rVV10 predicts that Ar [Pm-3n] has a lowest optical phonon at the zone centre (negative if imaginary) of 17.59 cm⁻¹.